Calculations on neutral Vac_Zn (site 2 of 3) in rhombohedral OZn (space group R3m) (supercell of 24 atoms) with DSH yield a calculated energy gap between occupied and unoccupied states of 1.550 eV, a cell spin magnetic moment of 2 Bohr magnetons and a highest spin magnetic moment among all atomic sites of 0.647 Bohr magnetons. With GFN1-xTB (tight binding), we obtain for N_Ge (site 1 of 2) in tetragonal ordered Ge0.375Si0.625 (space group I-42m) (1 out of 12) a calculated energy gap between occupied and unoccupied states of 0.000 eV. With r²SCAN, we obtain for Y_Ti in baddeleyite O2Ti (x_Y = 25%) a calculated energy gap between occupied and unoccupied states of 1.413 eV. With PBEsol, we obtain for neutral Vac_Sn (site 1 of 2) in monoclinic Ge5Sn (space group Cm) (supercell of 36 atoms) a calculated energy gap between occupied and unoccupied states of 0.000 eV. With PBEsol0, we obtain for monoclinic Li8Na7PbS8 (space group C2/m) (closely spaced dopants) a calculated energy gap between occupied and unoccupied states of 2.148 eV. Calculations on orthorhombic Ba3Cl2Si (space group Immm) with r2SCAN+rVV10 yield a calculated energy gap between occupied and unoccupied states of 0.000 eV. With r²SCAN, we obtain for Cd_Re in cubic ReSTe (space group F-43m) (1 out of 16) a calculated energy gap between occupied and unoccupied states of 0.000 eV. Calculations on CuInCl4 (space group I-4) with DD-r2SCANH yield a calculated energy gap between occupied and unoccupied states of 4.063 eV.